Computed values

* 3C-carborundum [No. 216], Ge_Si center, defect conc. 1E20/cm³, charge 0: PBEsol (partly with r²SCAN force constants) + T-matrix and Boltzmann transport (remark: the same calculation in r2SCAN missed its lab check; may not be converged in the phonon mesh) phonon thermal conductivity degradation (T = 300 K) 50 %, thermal resistivity increment ΔW (300 K) 2.0 m K/kW